DFT results

r2SCAN+rVV10 predicts that PbPo (space group Fm-3m, #225) has a bulk elastic modulus of 42 GPa.
DFT (PBEsol) predicts that SnTi3 (space group Pm-3m, #221) has a bulk elastic modulus of 123 GPa.
r2SCAN+rVV10 gives Sn2H3CPO3Cl2 (space group P-1, #2) a bulk elastic modulus of 18 GPa.
DFT (r2SCAN) gives PtTe5 (space group P-3m1, #164) a bulk elastic modulus of 22 GPa.
DFT (r2SCAN) gives Li4Ca3Si2N6 (space group C2/m) a bulk elastic modulus of 107 GPa.
DFT (r2SCAN) gives Ni4Hf3As4 (space group Pm, #6) a bulk elastic modulus of 150 GPa.
DFT (r2SCAN) predicts that GaNb3C2 (space group P63/mmc, #194) has a bulk elastic modulus of 219 GPa.
r2SCAN+U gives MnLi2F5 (space group C2/c, #15) a bulk elastic modulus of 57 GPa.
r2SCAN+rVV10 predicts that MoCs2S4 (space group Pnma, #62) has a bulk elastic modulus of 17 GPa.
DFT (r2SCAN) predicts that Be17Ca12O29 (space group F-43m, #216) has a bulk elastic modulus of 113 GPa.
DFT (r2SCAN) predicts that WMg3N4 (space group I4/mmm, #139) has a bulk elastic modulus of 199 GPa.
DFT (r2SCAN) predicts that VHfH4 (space group P4/mmm, #123) has a bulk elastic modulus of 139 GPa.
r2SCAN+rVV10 gives SrPd2Ge2 (space group I4/mmm) a bulk elastic modulus of 90 GPa.
DFT (r2SCAN) gives perovskite VErO3 a bulk elastic modulus of 206 GPa.
DFT (r2SCAN) gives VPrO3 (space group Pnma, #62) a bulk elastic modulus of 184 GPa.
DFT (r2SCAN) gives Rb2GeTeO6 (space group Imma, #74) a bulk elastic modulus of 129 GPa.
r2SCAN+rVV10 predicts that AlCd2CuTe4 (space group I-42m, #121) has a bulk elastic modulus of 50 GPa.
DFT (r2SCAN) predicts that Ni4MnHf (space group F-43m, #216) has a bulk elastic modulus of 188 GPa.
DFT (r2SCAN) gives Hf8C3N4 (space group C2/m) a bulk elastic modulus of 246 GPa.
DFT (r2SCAN) gives MnNi2Te3 (space group P21/m, #11) a bulk elastic modulus of 21 GPa.
DFT (PBEsol) predicts that Zr2S (space group Pnnm) has a bulk elastic modulus of 143 GPa.
DFT (r2SCAN) predicts that CoB (space group Pnma) has a bulk elastic modulus of 326 GPa.
DFT (r2SCAN) gives LaRhIn (space group P-62m) (no spin) a bulk elastic modulus of 91 GPa.
r2SCAN+rVV10 gives SnInAs (space group Imm2, #44) a bulk elastic modulus of 52 GPa.
r2SCAN+rVV10 predicts that HfCa6Se8 (space group Fm-3m, #225) has a bulk elastic modulus of 48 GPa.
DFT (r2SCAN) predicts that Mn5Ir (space group Cmmm) has a bulk elastic modulus of 108 GPa.
DFT (r2SCAN) predicts that Al3Fe4Si (space group P4/mmm, #123) has a bulk elastic modulus of 166 GPa.
DFT (r2SCAN) predicts that AlTi3C2 MAX phase has a bulk elastic modulus of 169 GPa. Experiment gives AlTi3C2 (P63/mmc) a bulk modulus of 165 GPa (sound velocities).
r2SCAN+U gives TaFeLaCaO6 (space group Pc, #7) a bulk elastic modulus of 157 GPa.
r2SCAN+rVV10 gives chalcopyrite AgGaS2 (space group I-42d) a bulk elastic modulus of 72 GPa. In the lab, AgGaS2 (I-42d) shows a bulk modulus of 60 GPa (isothermal, static compression).
r2SCAN+U gives V3HfO9 (space group Ama2, #40) a bulk elastic modulus of 24 GPa.
r2SCAN+rVV10 predicts that ReKO4 (space group P21/c, #14) has a bulk elastic modulus of 19 GPa. As measured, ReKO4 (I41/a) has a bulk modulus of 18 GPa.